DFT results

With r²SCAN+rVV10 with HSE06 band edges, we obtain for Sb2S3(101) on In2S3(001) a VBO (film − the substrate) of 0.43 eV and a CBO (film − the substrate) of 0.28 eV.
Calculations on Cu(111)/Tl2PtCl6(111) with r²SCAN+rVV10 yield a minimum interfacial distance of 2.31 Å and an interface dipole of -0.79 eV.
Calculations on Sc3InN(111)/SrMg2Bi2(0001) with r²SCAN+rVV10 (remark: this method failed a lab check: work of separation) yield a W_sep of 1.31 J/m².
With r²SCAN+rVV10, we obtain for Si2N2O(110)/MgNb2O6(010) a W_sep of 2.66 J/m², a minimum interfacial distance of 1.65 Å and an interface dipole of 1.02 eV.
With HSE06 with spin–orbit coupling, we obtain for the Ga0.25Al0.75N/Ga0.75Al0.25N interface on a (0001) AlN substrate (remark: this method failed a lab check: barrier for holes) a VBO (first layer − the second layer) of -0.518 eV.
With r²SCAN with HSE06 band edges, we obtain for AuAl2 deposited on BeTe(110) (remark: this method failed a lab check: a barrier's change between two contacts on one III–V crystal; this method failed a lab check: a barrier's change between two nitrides or other such compounds on Si or Ge) a Schottky barrier Φn of 2.10 eV and a Schottky barrier Φp of 0.31 eV.
With r²SCAN+rVV10, we obtain for a HfS2/SnSe van der Waals heterostructure (remark: unreliable, as it has next to no gap) a binding energy Eb of 18.34 meV/Å^2, an interlayer distance of 3.256 Å and an interface dipole of 0.527 eV.
Calculations on Fm-3m GeTe(111) on R-3m BaTiF6(11-20) with r²SCAN+rVV10 with HSE06 band edges yield a VBO (film − the substrate) of 6.20 eV and a CBO (film − the substrate) of -0.15 eV.
Calculations on Na(110) bonded to Na2O(111) with r²SCAN+rVV10 with HSE06 band edges yield a Schottky barrier Φn of 1.14 eV.
With r²SCAN+rVV10, we obtain for Ag(111) bonded to WSi-terminated W5Si3(110) a W_sep of 2.74 J/m², a metal–substrate work of adhesion Wa (not exceeding 2σ_metal) of 2.48 J/m², a contact angle (CA) of 0 degrees and an interfacial distance of 2.08 Å.
With a dielectric-dependent hybrid with spin–orbit coupling, we obtain for the β-Ga0.75Al1.25O3/β-AlGaO3 interface on a (−201) β-Al0.5Ga1.5O3 substrate a CBO (second layer − the first layer) of -0.200 eV, a calculated bandgap of the first layer of 6.515 eV and a calculated bandgap of the second layer of 6.225 eV.
Calculations on Ag5SbS4(010) on AlSb(111)B with r²SCAN+rVV10 with HSE06 band edges yield a VBO (film − the substrate) of -0.19 eV and a CBO (film − the substrate) of -0.26 eV.
With r²SCAN+rVV10 with HSE06 band edges, we obtain for a CuAl2(101)/CuGaS2(101) Schottky contact (remark: this method failed a lab check: a barrier's change between two metals on one substrate) a Schottky barrier Φn of 0.76 eV and a Schottky barrier Φp of 1.42 eV.
With r²SCAN+rVV10, we obtain for TbHg(110)/K2HgO2(110) (remark: this method failed a lab check: work of separation) a W_sep of 2.75 J/m².
With r²SCAN+rVV10, we obtain for ZrH2(112)/YNi2(100) a W_sep of 2.83 J/m², a minimum interfacial distance of 2.19 Å and a work function difference (film minus the substrate) of 0.32 eV.
Calculations on the β-AlGa0.5In0.5O3/β-Ga2O3 interface on a (010) β-AlGa0.5In0.5O3 substrate with a dielectric-dependent hybrid with spin–orbit coupling (remark: this method failed a lab check: barrier for holes) yield a VBO (first layer − the second layer) of -0.080 eV.
With r2SCAN, we obtain for crystalline Ir3Au on amorphous ZrO2 with 4.5 O/nm² between them (remark: a learned potential made the glass; this method failed its lab check) an eWF of 5.600 eV.
Calculations on CoSn2 deposited on β-Ga2O3(001) with r²SCAN with HSE06 band edges (remark: this method failed its lab check) yield a Schottky barrier Φn of 0.53 eV and a Schottky barrier Φp of 3.65 eV.
With r²SCAN with HSE06 band edges, we obtain for Ga deposited on AlGaSb2(110) (remark: this method failed a lab check: a barrier's change between two contacts on one III–V crystal; this method failed a lab check: a barrier's change between two nitrides or other such compounds on Si or Ge) a Schottky barrier Φn of 0.60 eV and a Schottky barrier Φp of 0.25 eV.
With r²SCAN+rVV10, we obtain for I4/mcm Hf2Si(001) on P-6m2 WN(10-10) a W_sep of 4.39 J/m², a minimum interfacial distance of 2.16 Å and a work function difference (film minus the substrate) of -0.64 eV.
Calculations on PtGa2 on 3C-SiC(110) with r2SCAN yield an energy per unit interface area of 1.98 J/m².
With dielectric-dependent PBE0, we obtain for the a-Hf2La2O7/GaN interface (remark: a learned potential made the glass) a calculated Eg of the dielectric of 5.766 eV.
With r²SCAN+rVV10 with HSE06 band edges, we obtain for ZnSnSb2(100) on CuAlTe2(110) a VBO (film − the substrate) of 0.53 eV and a CBO (film − the substrate) of -1.22 eV.
With a dielectric-dependent hybrid with spin–orbit coupling, we obtain for the BaSn0.25Zr0.75O3/BaZrO3 interface on a (001) BaZrO3 substrate a VBO (first layer − the second layer) of -0.049 eV, a calculated bandgap of the first layer of 5.405 eV and a calculated bandgap of the second layer of 5.163 eV.